First-principles data

gamma-GeMg₂O₄, +2.4% uniaxial strain along [001]; r2SCAN; energy relative to the unstrained cell 3.761 meV/atom; uniaxial stress, positive in tension 5.376 GPa
LiF in Fm-3m, -0.8% biaxial strain in the (110) plane; r2SCAN; energy relative to the unstrained cell 0.954 meV/atom; mean in-plane stress, positive in tension -1.635 GPa
CNb₂Zn in P6₃/mmc, #194, -1% biaxial strain in the (10-10) plane; PET-OMat-S (machine-learned potential); energy relative to the unstrained cell 2.295 meV/atom; mean in-plane stress, positive in tension -2.551 GPa
Cd₂O₅Zn₃ in Cm, #8, -2.4% uniaxial strain along [100]; PBEsol; energy relative to the unstrained cell 2.736 meV/atom; uniaxial stress, positive in tension -2.683 GPa